Calculated properties

At the r²SCAN level, AlBAs2 [R3m] (at 10 GPa) shows a lattice constant a of 3.572 Å, a cell length c of 36.14 Å, a ρ_calc of 4.681 g/cm³, an average nearest-neighbor distance of 2.145 Å, a shortest center-to-vertex distance in the Al coordination polyhedron of 2.294 Å and a largest Al–ligand distance in the first coordination shell of 2.388 Å.
At the HSE06 level, spinel silicon nitride shows a lattice constant a of 7.711 Å, a ρ_calc of 4.064 g/cm³, an average nearest-neighbor distance of 1.799 Å, a shortest center-to-vertex distance in the Si coordination polyhedron of 1.769 Å and a largest Si–ligand distance in the first coordination shell of 1.872 Å. As measured, it has a = 7.734 Å (γ (cubic spinel), synchrotron radiation) and a density of 4.012 g/cm³ (γ (cubic spinel), polycrystal).
According to r²SCAN, Ir6SiGe [I-42m] (+0.75% uniaxial strain along [001]) has a lattice constant a of 5.251 Å, a cell length c of 8.141 Å, a ρ_calc of 18.55 g/cm³, an average nearest-neighbor distance of 2.485 Å, a shortest center-to-vertex distance in the Si coordination polyhedron of 2.429 Å and a largest Si–ligand distance in the first coordination shell of 2.626 Å.
According to r²SCAN, Mg4HgS5 [R3m, no. 160] has a lattice constant a of 4.044 Å, a cell length c of 49.43 Å, a ρ_calc of 3.260 g/cm³ and an average nearest-neighbor distance of 2.460 Å.
At the r²SCAN level, Cs2SeI4 [I4/mmm, no. 139] shows a lattice constant a of 8.456 Å, a cell length c of 10.35 Å, a ρ_calc of 3.827 g/cm³, an average nearest-neighbor distance of 3.155 Å, a shortest center-to-vertex distance in the Se coordination polyhedron of 2.835 Å and a largest Se–ligand distance in the first coordination shell of 2.835 Å.
At the PBEsol level, Ti4MoRu3 [P4/mmm, no. 123] shows a lattice constant a of 3.055 Å, a cell length c of 12.36 Å, a ρ_calc of 8.503 g/cm³ and an average nearest-neighbor distance of 2.647 Å.
At the r²SCAN level, magnesium sulfide [P63mc, no. 186] (at 10 GPa) shows a lattice constant a of 3.840 Å, a cell length c of 43.73 Å, a ρ_calc of 2.346 g/cm³, an average nearest-neighbor distance of 2.348 Å and an average nearest-neighbor distance at the 4-coordinate Mg site of 2.349 Å. When MgS (cubic, Fm-3m) at ambient pressure is measured, the density is 2.68 g/cm³ (theoretical density).
At the r²SCAN level, magnesium hexafluorosilicate [Fm-3m, no. 225] shows a lattice constant a of 7.315 Å, a ρ_calc of 2.823 g/cm³ and an average nearest-neighbor distance of 1.722 Å.
At the r²SCAN level, Pd5Sn [C2/m, no. 12] shows a lattice constant a of 8.688 Å, a unit-cell parameter b of 4.041 Å, a cell length c of 5.573 Å, a ρ_calc of 11.54 g/cm³, an average nearest-neighbor distance of 2.773 Å and a β (conventional cell) of 106.7 °.
At the r²SCAN level, xenotime yttrium phosphate [I41/amd, no. 141] shows a lattice constant a of 6.891 Å, a cell length c of 6.029 Å, a ρ_calc of 4.265 g/cm³, an average nearest-neighbor distance of 1.667 Å and a mean Y–neighbor distance (8 nearest neighbors) of 2.346 Å. In experiments on it, a = 6.88, c = 5.98 Å (xenotime, zircon type) and the density is 4.307 g/cm³ (xenotime, 298 K).
At the r²SCAN level, MgCd2S3 [I-4m2, no. 119] shows a lattice constant a of 4.111 Å, a cell length c of 17.36 Å, a ρ_calc of 3.909 g/cm³ and an average nearest-neighbor distance of 2.498 Å.
According to r²SCAN, KSbF6 [R-3] (remark: doubtful: two programs disagree under PBEsol) has a lattice constant a of 7.445 Å and a cell length c of 7.445 Å.
According to PBEsol, CoAu2CuSn2 [Immm, no. 71] (+1.5% uniaxial strain along [100]) (remark: not the ground state) has a lattice constant a of 3.934 Å, a unit-cell parameter b of 4.155 Å, a cell length c of 12.70 Å, a ρ_calc of 12.06 g/cm³, an average nearest-neighbor distance of 2.662 Å and a shortest center-to-vertex distance in the Sn coordination polyhedron of 2.724 Å.
At the r²SCAN level, magnesium telluride [Fm-3m, no. 225] (+4.5% biaxial strain in the (111) plane) shows a lattice constant a of 6.076 Å, a ρ_calc of 4.512 g/cm³, an average nearest-neighbor distance of 3.038 Å, a shortest center-to-vertex distance in the Mg coordination polyhedron of 3.038 Å, a largest Mg–ligand distance in the first coordination shell of 3.038 Å and an out-of-plane strain normal to (111) of -2.498 %. Experimentally, unstrained MgTe (phase not stated) has a density of 3.86 g/cm³ (hexagonal).
At the r2SCAN+D3(BJ) level, HfZr2Se3Te3 [P3m1] (at 4.5 GPa) shows a lattice constant a of 3.754 Å, a cell length c of 18.53 Å, a ρ_calc of 7.201 g/cm³, an average nearest-neighbor distance of 2.741 Å, a shortest center-to-vertex distance in the Hf coordination polyhedron of 2.655 Å and a largest Hf–ligand distance in the first coordination shell of 2.657 Å.
According to HSE06, calcite calcium carbonate (at 16 GPa) has a lattice constant a of 4.924 Å, a cell length c of 15.25 Å, a ρ_calc of 3.114 g/cm³, an average nearest-neighbor distance of 1.468 Å, a shortest center-to-vertex distance in the Ca coordination polyhedron of 2.247 Å and a largest Ca–ligand distance in the first coordination shell of 2.247 Å. When CaCO3 (calcite, R-3c) at ambient pressure is measured, a = 4.98, c = 17.02 Å and the density is 2.72 g/cm³ (specific gravity).
According to r²SCAN, SrLaAu2P2 [P-3m1, no. 164] (-3.6% uniaxial strain along [11-20]) has a lattice constant a of 4.300 Å, a cell length c of 8.671 Å, a ρ_calc of 8.375 g/cm³, an average nearest-neighbor distance of 2.705 Å, a shortest center-to-vertex distance in the La coordination polyhedron of 3.180 Å and a largest La–ligand distance in the first coordination shell of 3.344 Å.
At the r2SCAN+rVV10 level, OsC4O4 [Ibam, no. 72] shows a lattice constant a of 6.749 Å, a unit-cell parameter b of 13.96 Å, a cell length c of 5.782 Å, a ρ_calc of 3.685 g/cm³, an average nearest-neighbor distance of 1.232 Å and a mean Os–neighbor distance (4 nearest neighbors) of 1.942 Å.
At the r²SCAN level, AuGeAs [C2, no. 5] shows a lattice constant a of 7.504 Å, a unit-cell parameter b of 6.270 Å, a cell length c of 6.340 Å, a ρ_calc of 8.768 g/cm³, an average nearest-neighbor distance of 2.466 Å and a mean Ge–neighbor distance (4 nearest neighbors) of 2.477 Å.
According to r²SCAN, Na2Tl3Br5 [C2/m, no. 12] has a lattice constant a of 14.80 Å, a unit-cell parameter b of 4.490 Å, a cell length c of 11.41 Å, a ρ_calc of 5.383 g/cm³, an average nearest-neighbor distance of 3.071 Å and a β (conventional cell) of 120.6 °.
According to r²SCAN, MgGa2S3Se [P1, no. 1] has a lattice constant a of 5.548 Å, a unit-cell parameter b of 5.622 Å, a cell length c of 6.457 Å, a ρ_calc of 3.485 g/cm³ and an average nearest-neighbor distance of 2.327 Å.
According to HSE06, Mg5ZnTe6 [P-31m, no. 162] has a lattice constant a of 7.246 Å, a cell length c of 6.789 Å, a ρ_calc of 5.123 g/cm³, an average nearest-neighbor distance of 2.936 Å, a shortest center-to-vertex distance in the Zn coordination polyhedron of 2.920 Å and a largest Zn–ligand distance in the first coordination shell of 2.920 Å.
At the r²SCAN level, AlBN2 [Pmn21, no. 31] shows a lattice constant a of 2.830 Å, a unit-cell parameter b of 5.017 Å, a cell length c of 4.518 Å, a ρ_calc of 3.407 g/cm³ and an average nearest-neighbor distance of 1.636 Å.
At the PBEsol level, BaZnIn3 [I-4m2, no. 119] shows a lattice constant a of 4.770 Å, a cell length c of 11.87 Å, a ρ_calc of 6.726 g/cm³ and an average nearest-neighbor distance of 3.003 Å.